DFT results

At the one-shot HSE06 on r²SCAN+rVV10 orbitals and geometries level, a free-standing (001) film of 6 cation layers cut from anatase (I41/amd) TiO2 (at +2% biaxial strain, bare) (remark: not checked against measurements; these methods wrongly put other TiO2 phases below rutile) shows an energy relative to the bulk rutile (P42/mnm) phase without strain of 290.9 meV per cation and an energy of the equally strained crystal that it was cut from relative to the bulk rutile (P42/mnm) phase without strain of -51.9 meV per cation.